SiH3OH* → SiH3* + OH* on Ru(0001)
functional: harmonic transition-state theory on rev-vdW-DF2
remark: this method missed its lab check on barriers; it probably has a faster way to split; only an estimate, as no saddle converged; a reactant or product has no intact minimum
log10 of the backward rate constant in s⁻¹ (300 °C, per site at unit coverages): 6.2